Calculated properties

- SnS-type monolayer PbSnSe2 with Sn and Se in the upper half and Pb and Se in the lower half, uniform polarization switching, lattice not relaxed, at the highest-energy point of the path: r2SCAN+rVV10 (remark: not checked against measurements) shortest Pb-Se distance (Pb with 5 neighbors) 2.76 Å, longest Pb-Se distance (Pb with 5 neighbors) 3.13 Å, shortest Sn-Se distance (Sn with 5 neighbors) 2.70 Å, longest Sn-Se distance (Sn with 5 neighbors) 3.25 Å